Computed values

AgPdPb8 (C222) by OFR2 (remark: doubtful: it includes the strain energy of another functional's geometry) → energy of mixing ΔE_mix (reference states: PdPb4 and AgPb4, both in space group Ccce) -4.066 meV per atom